monoclinic Sn2HfF8 (C2/m, monoclinic), free-standing 2D crystal, 1 layer
functional: HISS
remark: doubtful
hole effective mass (harmonic mean over directions): 2.004 m_0

Ca4Zn2N2BiSb (Pm)
functional: HSEsol
hole effective mass (harmonic mean over directions): 0.160 m_0
mixing energy relative to Ca2ZnNBi and Ca2ZnNSb in the P21/m structure: 1.139 meV atom⁻¹

TlHgInBr6 (P312)
functional: PBEsol
hole effective mass (harmonic mean over directions): 0.754 m_0
arithmetic mean of the Voigt and Reuss shear moduli: 5.05 GPa
Hill-averaged Young's modulus: 13.85 GPa
stiffness matrix element C11: 34.10 GPa
stiffness matrix element C12: 21.27 GPa
stiffness matrix element C13: 13.38 GPa

trigonal Rb2NaIrCl6 (P-3m1, trigonal)
functional: BLYP
hole effective mass (harmonic mean over directions): 3.204 m_0

cubic KNa2GaH6 (Fm-3m, cubic)
functional: r2SCAN
remark: doubtful
hole effective mass (harmonic mean over directions): 5.871 m_0

monoclinic AlNbO4 (aluminum niobate) (C2/c, monoclinic)
functional: LAK
hole effective mass (harmonic mean over directions): 1.159 m_0

orthorhombic ordered Rb0.6Li0.4I (Immm, orthorhombic)
functional: r2SCAN
hole effective mass (harmonic mean over directions): 0.972 m_0

monoclinic GaAlInN3 (Cc, monoclinic)
functional: r2SCAN
remark: doubtful
hole effective mass (harmonic mean over directions): 0.495 m_0

monoclinic ordered Zn0.5Cd0.5O2 (P2_1/c, monoclinic)
functional: HSE06
hole effective mass (harmonic mean over directions): 1.172 m_0
mixing energy relative to ZnO2 and CdO2 in the Pa-3 structure: 29.34 meV atom⁻¹

tetragonal ordered Rb0.8K0.2F (I4/m, tetragonal)
functional: rev-vdW-DF2
remark: doubtful
hole effective mass (harmonic mean over directions): 2.965 m_0

Ti4Rh4AsP3 (P-43m)
functional: TPSS
hole effective mass (harmonic mean over directions): 0.599 m_0
mixing energy relative to TiRhAs and TiRhP in the F-43m structure: 3.975 meV atom⁻¹

SrAl2S2Se2 (Cccm)
functional: LMBJ
hole effective mass (harmonic mean over directions): 0.920 m_0